Computed values

r2SCAN predicts that TiNb$_{3}$Mo$_{5}$ [No. 44] has a density of 9.062 g/cm³, a mean distance to the nearest neighbour of 2.730 Å, a lattice constant a of 3.194 Å, a lattice constant b of 9.624 Å, a lattice constant c of 9.612 Å and a mean distance from Nb to its 14 nearest neighbours of 2.977 Å.

r2SCAN gives Ni$_{2}$AlSi$_{3}$ [No. 20] a density of 4.898 g/cm³, a mean distance to the nearest neighbour of 2.375 Å, a lattice constant a of 5.461 Å, a lattice constant b of 10.38 Å, a lattice constant c of 5.470 Å and a mean distance from Si to its 4 nearest neighbours of 2.387 Å.

r2SCAN gives Cd4MgZn3O8 [P1] a density of 5.941 g/cm³, a mean distance to the nearest neighbour of 2.027 Å, a lattice constant a of 5.871 Å, a lattice constant b of 6.737 Å, a lattice constant c of 6.858 Å and a mean distance from Zn to its 4 nearest neighbours of 1.986 Å.

r2SCAN gives ordered Hf$_{1.5}$Ti$_{2.5}$Ru [No. 1] a density of 9.243 g/cm³, a mean distance to the nearest neighbour of 2.666 Å, a lattice constant a of 5.446 Å, a lattice constant b of 5.550 Å, a lattice constant c of 6.327 Å and a mean distance from Ti to its 14 nearest neighbours of 3.043 Å.

r2SCAN gives Co$_{2}$Pd$_{3}$Pt$_{5}$Cu$_{6}$ [No. 1] a density of 13.94 g/cm³, a mean distance to the nearest neighbour of 2.524 Å, a lattice constant a of 4.773 Å, a lattice constant b of 5.467 Å, a lattice constant c of 8.861 Å and a mean distance from Pd to its 12 nearest neighbours of 2.740 Å.

r2SCAN gives YbScBi4O8I2 [I4/mmm] a density of 8.194 g/cm³, a mean distance to the nearest neighbour of 2.400 Å, a lattice constant a of 5.463 Å, a lattice constant c of 19.50 Å, a mean distance from Yb to its 8 nearest neighbours of 2.382 Å and a mean distance from Sc to its 8 nearest neighbours of 2.288 Å.

PBEsol gives Bi$_{2}$ScAlO$_{6}$ [No. 146] a density of 7.947 g/cm³, a mean distance to the nearest neighbour of 2.018 Å, a lattice constant a of 5.543 Å, a lattice constant c of 13.80 Å, a mean distance from Al to its 6 nearest neighbours of 1.931 Å and a mean distance from Sc to its 6 nearest neighbours of 2.099 Å.

r2SCAN gives Zr$_{4}$MoW$_{3}$Si$_{4}$ [No. 12] a density of 9.011 g/cm³, a mean distance to the nearest neighbour of 2.689 Å, a lattice constant a of 5.389 Å, a lattice constant b of 14.29 Å, a lattice constant c of 5.385 Å and a β of the conventional cell of 91.50 °.

r2SCAN predicts that La$_{2}$Cu$_{4}$GeSbP$_{2}$ [No. 24] has a density of 7.137 g/cm³, a mean distance to the nearest neighbour of 2.578 Å, a lattice constant a of 6.083 Å, a lattice constant b of 6.117 Å, a lattice constant c of 19.72 Å and a mean distance from Sb to its 4 nearest neighbours of 2.661 Å.

r2SCAN predicts that CrMoRu$_{6}$ [No. 187] has a density of 11.57 g/cm³, a mean distance to the nearest neighbour of 2.634 Å, a lattice constant a of 5.415 Å, a lattice constant c of 4.263 Å, a mean distance from Cr to its 12 nearest neighbours of 2.664 Å and a mean distance from Mo to its 12 nearest neighbours of 2.678 Å.

r2SCAN gives Mg$_{6}$Y$_{3}$ScCo$_{4}$ [No. 8] a density of 3.928 g/cm³, a mean distance to the nearest neighbour of 2.699 Å, a lattice constant a of 7.347 Å, a lattice constant b of 7.644 Å, a lattice constant c of 10.60 Å and a β of the conventional cell of 100.0 °.

PBEsol predicts that MgZnSiGeP$_{4}$ [No. 82] has a density of 3.217 g/cm³, a mean distance to the nearest neighbour of 2.313 Å, a lattice constant a of 5.528 Å, a lattice constant c of 10.62 Å, a mean distance from Si to its 4 nearest neighbours of 2.260 Å and a mean distance from Ge to its 4 nearest neighbours of 2.326 Å.

r2SCAN predicts that TaNbMo2As8 [Pm] has a density of 8.393 g/cm³, a mean distance to the nearest neighbour of 2.579 Å, a lattice constant a of 7.773 Å, a lattice constant b of 3.377 Å, a lattice constant c of 8.653 Å and a β of the conventional cell of 111.9 °.

r2SCAN predicts that CsRbMn2Br6 [P-6m2] (remark: not the ground state) has a density of 4.115 g/cm³, a mean distance to the nearest neighbour of 2.910 Å, a lattice constant a of 7.607 Å, a lattice constant c of 6.504 Å, a mean distance from Cs to its 12 nearest neighbours of 3.881 Å and a mean distance from Rb to its 12 nearest neighbours of 3.879 Å.

r2SCAN gives Li$_{3}$MgW$_{2}$Pd$_{18}$ [No. 107] a density of 10.95 g/cm³, a mean distance to the nearest neighbour of 2.707 Å, a lattice constant a of 5.506 Å, a lattice constant c of 23.28 Å, a mean distance from Mg to its 12 nearest neighbours of 2.777 Å and a mean distance from Li to its 12 nearest neighbours of 2.763 Å.

r2SCAN predicts that Ag$_{3}$TeSe$_{2}$SF [No. 8] has a density of 5.375 g/cm³, a mean distance to the nearest neighbour of 2.391 Å, a lattice constant a of 9.119 Å, a lattice constant b of 7.896 Å, a lattice constant c of 5.757 Å and a β of the conventional cell of 100.3 °.

HSE06+D3 predicts that BiS$_{2}$ [No. 12] has a density of 6.269 g/cm³, a mean distance to the nearest neighbour of 2.408 Å, a lattice constant a of 15.76 Å, a lattice constant b of 4.015 Å, a lattice constant c of 11.50 Å and a β of the conventional cell of 127.3 °.

r2SCAN predicts that HfNi$_{2}$Cu$_{3}$ [No. 191] has a density of 10.42 g/cm³, a mean distance to the nearest neighbour of 2.441 Å and a mean distance from Hf to its 6 nearest neighbours of 2.717 Å.

HSE06 predicts that AlGa$_{2}$Si$_{3}$P$_{3}$ [No. 8] has a density of 3.113 g/cm³, a mean distance to the nearest neighbour of 2.330 Å, a lattice constant a of 6.668 Å, a lattice constant b of 11.55 Å, a lattice constant c of 9.774 Å and a β of the conventional cell of 103.2 °.

HSE06 predicts that K$_{3}$ScH$_{5}$F [No. 1] has a density of 1.704 g/cm³, a mean distance to the nearest neighbour of 2.198 Å, a lattice constant a of 6.261 Å, a lattice constant b of 6.311 Å, a lattice constant c of 6.394 Å and a mean distance from F to its nearest neighbour of 1.985 Å.

r2SCAN gives Cs$_{2}$CuMnI$_{3}$Cl$_{3}$ [No. 42] a density of 4.242 g/cm³, a mean distance to the nearest neighbour of 2.705 Å, a lattice constant a of 11.22 Å, a lattice constant b of 11.36 Å, a lattice constant c of 10.70 Å and a mean distance from Cl to its nearest neighbour of 2.323 Å.

r2SCAN predicts that Ca5MgTeS5 [Cm] has a density of 2.984 g/cm³, a mean distance to the nearest neighbour of 2.758 Å, a lattice constant a of 7.028 Å, a lattice constant b of 12.24 Å, a lattice constant c of 7.007 Å and a β of the conventional cell of 108.8 °.

r2SCAN predicts that Ag₄AlInGa₂S₈ [C2/m] has a density of 4.767 g/cm³, a mean distance to the nearest neighbour of 2.383 Å, a lattice constant a of 30.00 Å, a lattice constant b of 3.633 Å, a lattice constant c of 6.329 Å and a β of the conventional cell of 101.7 °.

HSE06 gives Li$_{2}$YLuPt$_{2}$Ge$_{2}$ [No. 115] a density of 10.05 g/cm³, a mean distance to the nearest neighbour of 2.785 Å, a mean distance from Lu to its 8 nearest neighbours of 2.777 Å and a mean distance from Y to its 8 nearest neighbours of 2.812 Å.

HSE06 gives PdTl$_{2}$Br$_{4}$Cl$_{2}$ [No. 139] a density of 5.521 g/cm³, a mean distance to the nearest neighbour of 2.673 Å, a lattice constant a of 7.317 Å, a lattice constant c of 10.18 Å, a mean distance from Cl to its nearest neighbour of 2.313 Å and a mean distance from Br to its nearest neighbour of 2.463 Å.

r2SCAN predicts that Zn$_{2}$SiGeAs$_{4}$ [No. 40] has a density of 4.983 g/cm³, a mean distance to the nearest neighbour of 2.377 Å, a lattice constant a of 7.983 Å, a lattice constant b of 7.965 Å, a lattice constant c of 11.14 Å and a mean distance from Ge to its 4 nearest neighbours of 2.489 Å.

r2SCAN gives La4AgAuSi4 [Cm] a density of 6.625 g/cm³, a mean distance to the nearest neighbour of 2.749 Å, a lattice constant a of 11.28 Å, a lattice constant b of 4.431 Å, a lattice constant c of 11.11 Å and a β of the conventional cell of 118.6 °.

HSE06 predicts that La2InGaO6 [C2/m] has a density of 7.181 g/cm³, a mean distance to the nearest neighbour of 2.078 Å, a lattice constant a of 9.783 Å, a lattice constant b of 5.632 Å, a lattice constant c of 5.679 Å and a β of the conventional cell of 124.4 °.

r2SCAN gives Mg$_{2}$ZnNiO$_{4}$ [No. 6] a density of 4.204 g/cm³, a mean distance to the nearest neighbour of 1.964 Å, a mean distance from Zn to its 4 nearest neighbours of 1.984 Å and a mean distance from Ni to its 4 nearest neighbours of 1.970 Å.

r2SCAN predicts that Mn$_{2}$PtNi$_{9}$ [No. 65] has a density of 10.03 g/cm³, a mean distance to the nearest neighbour of 2.510 Å, a lattice constant a of 5.068 Å, a lattice constant b of 15.21 Å, a lattice constant c of 3.579 Å and a mean distance from Mn to its 12 nearest neighbours of 2.527 Å.

r2SCAN predicts that Zr8Ni2AlGa [P422] has a density of 6.683 g/cm³, a mean distance to the nearest neighbour of 2.725 Å, a lattice constant a of 6.656 Å, a lattice constant c of 5.294 Å, a mean distance from Al to its 10 nearest neighbours of 2.851 Å and a mean distance from Ga to its 10 nearest neighbours of 2.849 Å.

PBEsol predicts that Gd$_{2}$Pd$_{4}$SiGe$_{3}$ [No. 38] has a density of 9.259 g/cm³, a mean distance to the nearest neighbour of 2.558 Å, a lattice constant a of 5.940 Å, a lattice constant b of 5.923 Å, a lattice constant c of 10.05 Å and a mean distance from Si to its 5 nearest neighbours of 2.402 Å.